Crystal	Space group	Case	measured	Theory	Remark	net spin moment [μ_B/atom]
VNbO4	P-421m	-	-	LDA+U	-	0.33
BiEu2Sb2	Immm, orthorhombic	ε = +2% along [010], all other strain components zero	-	BEEF-vdW	-	2.73
corundum-type V2O3	R-3c	+3.38% shear strain between [0001] and [11-20]	-	OFR2	-	0.80
PdF2-type CoF2	-	FM configuration	-	HSE06	-	1.00
RuTiBa4O8	Cmmm, orthorhombic	-	-	LDA	-	0.14
NdNaSe2	R-3m, rhombohedral	-	-	HSE06	-	0.75
NdScOS2	P4/nmm	-	-	PBEsol+SOC	-	0.55
GaInMo2O8	Imm2, orthorhombic	[001], [010] shear strain component = +3%	-	HSE06	-	0.17
FeRu4In5	P4/mmm	at 10 GPa	-	r²SCAN	-	0.25
LaCuF6	R-3	-	-	LDA+U	-	0.25
SmS2	P4/nmm, tetragonal	-	-	HSE06+D3(BJ)	-	1.68
InFeMn6O2	Fm-3m, cubic	-	-	MVS	-	2.60
VNb3O6	P6322, hexagonal	-	-	HSE06	-	0.20
Cu4Sc3	I4/mmm, tetragonal	+0.8% isotropic strain within the (001) plane	-	r²SCAN	-	0.15
Fe2P2O7	C2/m, monoclinic	-	-	LDA	-	0.73
Co5Al4Ge	P4/mmm	-	-	PBEsol	-	0.13
Cu2LuO4	I41/a, tetragonal	+2% [001] uniaxial strain	-	BEEF-vdW	-	0.13
USbBi	P4/nmm, tetragonal	-	-	r²SCAN	-	0.00
PtNi3	P63/mmc, hexagonal	-	Ni0.75Pt0.25 (alloy): saturation moment per atom 0.44 μB	r²SCAN	-	0.71
GaNi2Fe	P4/mmm, tetragonal	pressure: 5 GPa	GaNi2Fe (orthorhombic martensite) at ambient pressure: saturation moment per atom 0.792 μB (5 K)	rVV10	-	0.76
Al3Cr	I4/mmm, tetragonal	-	-	optB88-vdW	not the ground state	0.52
Fe6BN2	P-31m, trigonal	pressure: 15 GPa	-	PBEsol	-	0.98
CuAg2BaF8	I-4, tetragonal	-	-	MS1	-	0.08
Mn4P2O9	Pnma, orthorhombic	-	-	PBEsol	-	1.33
H4MnNBr3	P63	on the lattice of H4FeNBr3	-	r²SCAN	-	0.56
AcMnTeO6	P-31m	-	-	HSE03	not the ground state	0.33
Ti2Ag	Cmmm	-	-	PBEsol	-	0.23
Ni9Co2Rh	P4/mmm, tetragonal	-	-	v2-sregTM	-	0.86
Ni2Co3Cu3Al2	Pm	-	-	LDA	-	0.46
ReRbF6	R-3m, rhombohedral	-	-	rMGGAC	-	0.25
Ba2IrCuO6	I4/m	-	-	vdW-DF-C09	doubtful: a missing or small moment may come from starting with too little spin, or none	0.00
Pd2Fe7	P-3m1, trigonal	-	-	r²SCAN	-	2.38